First-principles data

[r2SCAN+D4] (0 1 0) CCsN surface [Amm2], 17.2 Å thick film: CBM depth below vacuum = 1.27 eV
[HSE06@PBE] HgPSe3 [C2/c], ultrathin sheet, thickness 1 layer: theoretical smallest valence-to-conduction band gap at the same k-point = 2.230 eV
[GGA-PBEsol] GeN2OSi [Cm]: cell length a = 5.649 Å, lattice constant b = 9.142 Å, unit-cell edge length c = 5.007 Å, conventional unit cell angle β = 90.51 °
[GGA-PBEsol] hexagonal hafnium diboride, O substituting for B, 1/16 substitution: DOS near E_F (about ±0.4 eV) = 0.166 states/eV per atom
[GGA-PBE] AlHfN2F [P-6m2], (11-20) surface, 6.6 Å film: average distance from each atom to its closest neighbor = 1.839 Å, film thickness (nucleus to nucleus) = 8.444 Å, shortest interatomic distance = 1.715 Å
[HSE] indium bismuthide (InBi), (110)-oriented film, ca. 10 Å thick, outermost bismuth exchanged for arsenic: theoretical energy gap = 0.41 eV
[PET-OMAD-S (machine-learned potential)] Ag2CuSn [P21/m]: cell volume per atom = 16.7 A^3/atom
[GGA-PBE] AsBe2K2P [P-6m2]: theoretical widest band gap in the vicinity of the Fermi level = 0.861 eV, theoretical occupied-unoccupied gap = 0.861 eV
[WC] Ba2HfO6Zr [P4/mmm], neutral Hf-site vacancy, supercell size: 40 atoms, reference: pure elements (remark: doubtful: it includes the strain energy of another functional's geometry): formation energy E_f = 16.94 eV
[AM05] Cu2La [P6/mmm]: DOS near E_F (about ±0.2 eV) = 0.585 states/eV per atom, Fermi velocity averaged over the Fermi surface = 5.585 10⁵ m/s
[PET-OMAD-S (machine-learned potential)] Pt6Ta2Si [P-6]: Voigt–Reuss–Hill shear modulus = 33.26 GPa, aggregate Young's modulus Y (VRH) = 95.30 GPa, C11 = 339.3 GPa, C12 = 248.9 GPa, C13 = 177.4 GPa, C33 = 279.5 GPa
[MEAM (force field)] CuPt [R-3m]: cell volume per atom = 13.7 A^3/atom